Computed values

## Ge₃AsP₂, ultrathin sheet
revPBE results
remark: doubtful
ionization potential: 5.40 eV

## CdHg₂S₃(112̄0) surface in P3m1, 4.2 Å slab
PBE results
ionization potential: 5.60 eV

## platinum(IV) sulfide (PtS₂) in P3̄m1, ultrathin sheet, number of layers: 3
optB88-vdW results
ionization potential: 5.59 eV

## MgSnGe₄O₆, ultrathin sheet
PBEsol results
remark: doubtful
ionization potential: 5.34 eV

## SrCaSi(010) surface in Pnma, 7.3 Å slab
PBE results
ionization potential: 2.95 eV

## thortveitite (scandium disilicate), (110) face, 5.1 Å slab
PBE results
ionization potential: 6.98 eV

## orthorhombic zinc germanium nitride(010) surface in Pna2₁, 9.6 Å slab
LDA results
ionization potential: 6.39 eV

## SiGe₅C₆(101̄0) surface in P31m, 9.5 Å slab
LDA results
ionization potential: 4.76 eV

## LaSH in P4/nmm, (100) surface, 4.1 Å film
HSE06@PBE results
ionization potential: 5.87 eV

## GaAlNP in P3m1, (11-20) surface, 7.0 Å film
LDA results
ionization potential: 5.41 eV

## SnZnSe₂ in R3m, ultrathin sheet, number of layers: 2
revPBE+D3(BJ) results
remark: doubtful
ionization potential: 4.47 eV

## CsScF₄(100) surface in I4̄m2, 12.2 Å slab
PBEsol results
ionization potential: 7.78 eV

## antifluorite Li2S in Fm-3m, (111) surface, 13.2 Å film
HSE03 results
ionization potential: 5.23 eV

## NaCl-type rubidium bromide(110) surface, 4.8 Å slab
PBEsol results
ionization potential: 5.72 eV

## ordered Ge₀.₈₇₅Si₀.₁₂₅(001) surface in C2/m, H-terminated 8.0 Å slab
r2SCAN results
ionization potential: 4.65 eV

## BiScSe₂Te in R3m, ultrathin sheet, 1-layer slab
r2SCAN results
remark: doubtful
ionization potential: 6.01 eV

## B2 rubidium iodide(110) surface, 9.2 Å slab
HSE06 results
ionization potential: 5.58 eV
measured: RbI (Fm-3m): ionisation energy 7.3 eV (photoemission threshold)

## CdMnCl4 in P2/m, sheet, 2 layers
r2SCAN+rVV10 results
ionization potential: 6.98 eV

## HfMoO₅(010) surface in Cm, 7.7 Å slab
r2SCAN results
ionization potential: 7.31 eV

## ordered Si₀.₅Ge₀.₅(001) surface in Pmma, H-terminated 22.2 Å slab
rSCAN results
ionization potential: 4.71 eV

## monoclinic yttrium(III) oxide(100) surface in C2/m, 18.2 Å slab
HSE06 results
ionization potential: 6.09 eV

## MgH4ZnO4 in P2/m, sheet, 2 layers
r2SCAN+D3(BJ) results
ionization potential: 4.11 eV

## ScCu2GaO4 in P-3m1, (11-20) surface, 4.6 Å film
r2SCAN results
ionization potential: 4.32 eV

## Sn₂GeSe₆ in C2/m, ultrathin sheet, number of layers: 2
r2SCAN+D3(BJ) results
ionization potential: 6.10 eV